Calculations on InMe3 adsorbed on Si(111), with one OH on each top Si atom (coverage 0.87 per nm², intact) with r2SCAN+rVV10 (remark: an idealized termination; at best metastable, as a reacted form is lower in r2SCAN+rVV10) yield a shortest bond from adsorbate In to surface O of 2.43 Å and a largest change in In-C bond length on adsorption of 0.015 Å.